DFT results

Ni$_{2}$Cu$_{3}$ (#12) was studied in DFT-PBE, where its shortest distance from Cu to its first shell of neighbours equals 2.517 Å and its longest distance from Cu to its first shell of neighbours equals 2.557 Å.
Within DFT (r2SCAN), Ag$_{3}$CuNi$_{2}$Sn$_{2}$ (#6) is found to have a shortest distance from Cu to its first shell of neighbours of 2.670 Å and a longest distance from Cu to its first shell of neighbours of 2.915 Å.
vesignieite (BaH$_{2}$Cu$_{3}$V$_{2}$O$_{10}$) (#12) was studied in DFT-PBEsol, where its shortest distance from Cu to its first shell of neighbours equals 1.880 Å and its longest distance from Cu to its first shell of neighbours equals 1.980 Å.
CuSn$_{3}$ (#12) was studied in DFT-PBEsol, where its shortest distance from Cu to its first shell of neighbours equals 2.678 Å and its longest distance from Cu to its first shell of neighbours equals 2.687 Å.
2H delafossite CuInO$_{2}$ (-3% biaxial strain in the (0001) plane) was studied in DFT-PBEsol (remark: doubtful), where its shortest distance from Cu to its first shell of neighbours equals 1.842 Å and its longest distance from Cu to its first shell of neighbours equals 1.842 Å.
Within PBE+D3(BJ), Cu2CdSnO4 (P-3m1) (at 3 GPa) (remark: doubtful) is found to have a shortest distance from Cu to its first shell of neighbours of 2.049 Å and a longest distance from Cu to its first shell of neighbours of 2.049 Å.
Within DFT-PBE, In$_{3}$Cu$_{5}$O$_{4}$ (#12) is found to have a shortest distance from Cu to its first shell of neighbours of 1.847 Å and a longest distance from Cu to its first shell of neighbours of 1.867 Å.
Within DFT (r2SCAN), W$_{3}$MoIr$_{2}$Cu$_{2}$ (#6) is found to have a shortest distance from Cu to its first shell of neighbours of 2.677 Å and a longest distance from Cu to its first shell of neighbours of 2.822 Å.